Simulation summary

Mg2Ag3Al [Cmmm] by r2SCAN -> reflectivity (450 nm) 76 %, reflectivity (550 nm) 67 %, reflectivity (633 nm) 63 %, reflectivity (650 nm) 62 %
Y6BS5 [C2/m] by r2SCAN -> reflectivity (450 nm) 19 %, reflectivity (550 nm) 26 %, reflectivity (633 nm) 34 %, reflectivity (650 nm) 35 %